Within DFT (LDA), a (11-20)-oriented surface of rhombohedral Ag2 Ba1 Pd1 (R-3m, no. 166) (film 9.3 angstroms in thickness) is found to have a surface energy of 1.1 J/m2.